1. RaPoO3 (R3c): HSE06 theoretical minimum direct band gap 3.02 eV, crystal density 8.77 g/cc
2. ScAl₃(BO₃)₄ (R32): HSE06 theoretical minimum direct band gap 5.92 eV
3. ordered NaI₀.₅Br₀.₅ (R3̄m): r2SCAN+rVV10 theoretical minimum direct band gap 4.03 eV
4. LaCuZnP2 (P3m1): PBE theoretical minimum direct band gap 0.79 eV
5. NaPrCl4 (P3): HSE06 (remark: 4f levels left out) theoretical minimum direct band gap 5.83 eV
6. ZnIBr (Cc): HSE06 theoretical minimum direct band gap 4.04 eV
7. HfNF (Pmmn): HSE06 theoretical minimum direct band gap 3.46 eV
8. NiSeO4 (Cmcm): HSE06 theoretical minimum direct band gap 4.74 eV
9. rock-salt SrS (Fm-3m): HSE06 theoretical minimum direct band gap 3.95 eV [observed: smallest direct gap = 4.83 eV (NaCl type, single crystal, 2 K, direct gap at X point)]
10. TiVN3 (Cc): HSE06 theoretical minimum direct band gap 2.54 eV
11. cesium calcium phosphide (CsCaP) (P4/nmm): HSE06 theoretical minimum direct band gap 2.62 eV
12. Cs2PdCl2F3 (I4/mmm): r2SCAN theoretical minimum direct band gap 1.69 eV
13. potassium strontium chloride (KSrCl₃) (P3m1): HSE06 theoretical minimum direct band gap 6.24 eV, crystal density 2.47 g/cc, energy above the convex hull of competing phases 64 meV per atom
14. thallium manganese vanadium chloride (Tl₂MnVCl₆) (Fm3̄m): r2SCAN+U+rVV10 theoretical minimum direct band gap 2.44 eV
15. La₂O₂(C₄O₄) (C2/m): r2SCAN theoretical minimum direct band gap 3.11 eV
16. titanium ruthenium copper antimonide (Ti₃Ru₂CuSb₃) (Imm2): HSE06 theoretical minimum direct band gap 1.11 eV
17. AgTcO₂F₄ (P4̄2₁m): r2SCAN theoretical minimum direct band gap 0.89 eV
18. potassium hexafluoroaurate(V) (R3̄): r2SCAN theoretical minimum direct band gap 2.59 eV
19. Cs₃In₅Ga₄ intermetallic (I4̄m2): HSE06 theoretical minimum direct band gap 0.66 eV
20. rubidium tantalum tungsten oxide (RbTaWO₆) (Imma): HSE06 theoretical minimum direct band gap 4.37 eV [observed: RbTaWO6 (Fd-3m): band gap = 3.8 eV (powder)]
21. LiBiOTe (P3m1): HSE06 theoretical minimum direct band gap 1.72 eV
22. Th₂O₂SeS (P4mm): HSE06 theoretical minimum direct band gap 1.82 eV
23. TlSnBrF₂ (Ima2): HSE06 theoretical minimum direct band gap 3.74 eV
24. Se₅S (C2/c): HSE06 theoretical minimum direct band gap 0.70 eV
25. YCd₂SbO₆ (R3): HSE06 theoretical minimum direct band gap 3.54 eV, crystal density 6.73 g/cc
26. AgTmTe2 (P3m1): HSE06 (remark: 4f levels left out) theoretical minimum direct band gap 2.56 eV
27. Sn₂OF₂ (C2/m): HSE06 theoretical minimum direct band gap 3.28 eV
28. KLiI2 (P63/mmc): HSE06 theoretical minimum direct band gap 4.82 eV
29. lithium borofluoride (Cmcm): r2SCAN+rVV10 theoretical minimum direct band gap 9.98 eV
30. Ba₂NF (P3̄m1): HSE06 theoretical minimum direct band gap 2.56 eV
31. KCuAu2S2 (P2/c): HSE06 theoretical minimum direct band gap 2.44 eV
32. caustic soda (Imm2): r2SCAN theoretical minimum direct band gap 4.47 eV